Simulation summary

compound	space group	method	calculated band gap [eV]
monoclinic Tl2Ce2MnSe6	C2/m	r2SCAN+rVV10	0.52
BaCoCl4	I41/amd	DFT-HSE06	4.80
tetragonal MnNi6Ga	P4/mmm	DFT-r2SCAN	0.00
tetragonal Sr2Pt4AuSi3	P-4m2	DFT-r2SCAN	0.00
triclinic C15H19CuN3O2	P-1	DFT-HSE06	2.79
orthorhombic BaPdGe2	Pmmn	DFT-r2SCAN	0.00
monoclinic Sr5Ca3CoFe7O24	Cm	DFT-HSE06	0.00
monoclinic K3Tl2NpS6	C2/m	DFT-HSE06	0.00